Computed values

Within revPBE, ordered Sr0.5Ca0.5FeO3 (space group P4/mmm) (remark: doubtful) is found to have a DOS within ~0.2 eV of E_F of 0.202 states/eV per atom and a degree of spin polarisation around E_F of -23.70 %.
Within DFT (PBE), Pd5Sc (space group F-43m) is found to have a computed band gap E_g of 0.00 eV.
VHfN2 (space group P4/mmm) (alternating spin-up and spin-down (110) planes) was studied in DFT (PBEsol), where its density equals 10.51 g cm⁻³ and its avg. NN distance r_NN equals 2.163 angstrom.
In experiments on unstrained PbCl2 (orthorhombic, Pnma), the band gap is 4.86 eV (5 K, from n=1 and n=2 excitons, assumed hydrogenic, exciton series). Within HSE06@PBE, cotunnite (PbCl2) (under uniaxial strain of +1.6% in the [100] direction) is found to have a computed band gap E_g of 4.78 eV.